DFT results

Formula, Space group, Method, net spin moment [μB/atom]
CsNaSiAs2, No. 70, r²SCAN, 0.00
Rb3Ni3In5, No. 187, r2SCAN+rVV10, 0.00
Ni13Pd4PtIn6N4, No. 123, r²SCAN, 0.00
ZnBe3Se3S, No. 31, r²SCAN, 0.00
La2Mg16Al, No. 160, r²SCAN, 0.00
Cs2Mg5(BF4)12, No. 2, r²SCAN, 0.00
AgTaMo2S6, Cmc21, r2SCAN+rVV10, 0.00
ordered Ga0.2Al0.8P, No. 4, r²SCAN, 0.00
ordered Cs0.25K0.75MgF3, No. 63, r²SCAN, 0.00
Mn5O8, C2/m, r²SCAN, 0.00
MgTiO2, No. 194, r²SCAN, 0.00
Ca2Bi12Se7S14, No. 148, r2SCAN+rVV10, 0.00